rs-AlN with 8.33 cation% Sr and 8.33 cation% Ti, zero stress, one Al₄₀Sr₄Ti₄N₄₈ special quasirandom structure (SQS) by DFT (LDA) (remark: the same calculation in r2SCAN+rVV10 missed its lab check) -> ΔE relative to wurtzite 269.8 meV per formula unit